{"formula": "tetragonal InYOS2", "sg": "P4/nmm", "xc": "DFT (PBEsol)", "average volume per atom [Å³ per atom]": 18.8}
{"formula": "tetragonal Au5Ba2Sb2As", "sg": "P-4m2", "xc": "DFT (r2SCAN)", "average volume per atom [Å³ per atom]": 26.2}